Task: estimate the r2SCAN+rVV10 result for tetragonal AgZn2GaTe4 (space group I-42m).
Answer: lattice thermal conductivity along a at 300 K by the Boltzmann equation in r2SCAN 4.52 W/(m K), lattice thermal conductivity along b at 300 K by the Boltzmann equation in r2SCAN 4.52 W/(m K), lattice thermal conductivity along c at 300 K by the Boltzmann equation in r2SCAN 4.22 W/(m K), free path beyond which half of the heat is carried at 300 K by the Boltzmann equation in r2SCAN 134.7 nm, mean lattice thermal conductivity with one isotope of each element at 300 K by the Boltzmann equation in r2SCAN 4.46 W/(m K) and share of the heat-carrying phonons' scattering that is by four-phonon collisions at 300 K by the Boltzmann equation in r2SCAN 22.5 %

Task: estimate the DFT-r2SCAN result for CaAl2O4 (space group P21/m).
Answer: lattice thermal conductivity along a at 300 K by the Boltzmann equation in r2SCAN 21.61 W/(m K), lattice thermal conductivity along b at 300 K by the Boltzmann equation in r2SCAN 16.26 W/(m K), lattice thermal conductivity along c at 300 K by the Boltzmann equation in r2SCAN 12.48 W/(m K), free path beyond which half of the heat is carried at 300 K by the Boltzmann equation in r2SCAN 40.7 nm, mean lattice thermal conductivity with one isotope of each element at 300 K by the Boltzmann equation in r2SCAN 16.82 W/(m K) and share of the heat-carrying phonons' scattering that is by four-phonon collisions at 300 K by the Boltzmann equation in r2SCAN 3.5 %

Task: estimate the r2SCAN+rVV10 result for half-Heusler TiNiSn.
Answer: lattice thermal conductivity along a at 300 K by the Boltzmann equation in r2SCAN 18.60 W/(m K), lattice thermal conductivity along b at 300 K by the Boltzmann equation in r2SCAN 18.60 W/(m K), lattice thermal conductivity along c at 300 K by the Boltzmann equation in r2SCAN 18.60 W/(m K), free path beyond which half of the heat is carried at 300 K by the Boltzmann equation in r2SCAN 107.2 nm, mean lattice thermal conductivity with one isotope of each element at 300 K by the Boltzmann equation in r2SCAN 19.70 W/(m K) and share of the heat-carrying phonons' scattering that is by four-phonon collisions at 300 K by the Boltzmann equation in r2SCAN 3.0 %
In the lab, TiNiSn (F-43m) shows a thermal conductivity of 7 W/(m K) (half-Heusler, 298 K, cast, total) and a thermal conductivity of 7 W/(m K) (half-Heusler, 298 K, as cast, total).

Task: estimate the DFT-r2SCAN result for tetragonal CsMgP (space group P4/nmm).
Answer: lattice thermal conductivity along a at 300 K by the Boltzmann equation in r2SCAN 4.47 W/(m K), lattice thermal conductivity along b at 300 K by the Boltzmann equation in r2SCAN 4.47 W/(m K), lattice thermal conductivity along c at 300 K by the Boltzmann equation in r2SCAN 1.09 W/(m K), free path beyond which half of the heat is carried at 300 K by the Boltzmann equation in r2SCAN 14.8 nm, mean lattice thermal conductivity with one isotope of each element at 300 K by the Boltzmann equation in r2SCAN 3.38 W/(m K) and share of the heat-carrying phonons' scattering that is by four-phonon collisions at 300 K by the Boltzmann equation in r2SCAN 11.6 %

Task: estimate the DFT-r2SCAN result for monoclinic LiGd2RuO6 (space group P21/c) (remark: without scattering by spins).
Answer: lattice thermal conductivity along a at 300 K by the Boltzmann equation in r2SCAN 3.38 W/(m K), lattice thermal conductivity along b at 300 K by the Boltzmann equation in r2SCAN 3.44 W/(m K), lattice thermal conductivity along c at 300 K by the Boltzmann equation in r2SCAN 3.52 W/(m K), mean lattice thermal conductivity with one isotope of each element at 300 K by the Boltzmann equation in r2SCAN 3.52 W/(m K) and lattice thermal conductivity in its best direction at 300 K by the Boltzmann equation in r2SCAN 3.71 W/(m K)

Task: estimate the DFT-r2SCAN result for Mg2BN2Br (space group C2/c).
Answer: lattice thermal conductivity along a at 300 K by the Boltzmann equation in r2SCAN 4.76 W/(m K), lattice thermal conductivity along b at 300 K by the Boltzmann equation in r2SCAN 4.40 W/(m K), lattice thermal conductivity along c at 300 K by the Boltzmann equation in r2SCAN 4.08 W/(m K), free path beyond which half of the heat is carried at 300 K by the Boltzmann equation in r2SCAN 8.4 nm, mean lattice thermal conductivity with one isotope of each element at 300 K by the Boltzmann equation in r2SCAN 4.52 W/(m K) and share of the heat-carrying phonons' scattering that is by four-phonon collisions at 300 K by the Boltzmann equation in r2SCAN 18.4 %

Q: What does DFT-r2SCAN give for rhombohedral Mo2O3 (space group R-3c) (remark: without scattering by electrons)?
A: The lattice thermal conductivity along a at 300 K by the Boltzmann equation in r2SCAN is 34.45 W/(m K), the lattice thermal conductivity along b at 300 K by the Boltzmann equation in r2SCAN is 34.45 W/(m K), the lattice thermal conductivity along c at 300 K by the Boltzmann equation in r2SCAN is 48.44 W/(m K), the mean lattice thermal conductivity with one isotope of each element at 300 K by the Boltzmann equation in r2SCAN is 43.76 W/(m K) and the lattice thermal conductivity in its best direction at 300 K by the Boltzmann equation in r2SCAN is 48.44 W/(m K).

Q: What does r2SCAN+rVV10 give for monoclinic As2S3 (space group P21/c)?
A: The lattice thermal conductivity along a at 300 K by the Boltzmann equation in r2SCAN is 3.00 W/(m K), the lattice thermal conductivity along b at 300 K by the Boltzmann equation in r2SCAN is 0.98 W/(m K), the lattice thermal conductivity along c at 300 K by the Boltzmann equation in r2SCAN is 6.08 W/(m K), the free path beyond which half of the heat is carried at 300 K by the Boltzmann equation in r2SCAN is 24.1 nm, the mean lattice thermal conductivity with one isotope of each element at 300 K by the Boltzmann equation in r2SCAN is 3.47 W/(m K) and the share of the heat-carrying phonons' scattering that is by four-phonon collisions at 300 K by the Boltzmann equation in r2SCAN is 8.0 %.
As measured, As2S3 (amorphous) has a thermal conductivity of 0.17 W/(m K) (300 K). As measured, As2S3 (amorphous, glass) has a thermal conductivity of 0.17 W/(m K).